We ran PET-MAD-S 1.6 (machine-learned potential) on α-MoB (uniaxially strained by +1% along [100]) and found that its energy relative to the unstrained cell is 1.157 meV/atom and its uniaxial stress, positive in tension is 3.605 GPa.
We ran PET-OMAD-S (machine-learned potential) on AgCuAs₂S₂ (Pmn2₁, No. 31) (uniaxially strained by -1% along [100]) and found that its energy relative to the unstrained cell is 0.331 meV/atom and its uniaxial stress, positive in tension is -0.511 GPa.